First-principles data

P-for-Cu substitution at the (211) twin boundary in θ-CuAl₂, solute replacing Cu at 0.5 Å from the GB plane, coverage of 1 atom per 0.74 nm² / r²SCAN (remark: not checked against measurements) / energy change on moving the solute from a substitutional site in bulk CuAl₂ to the segregation site: -0.15 eV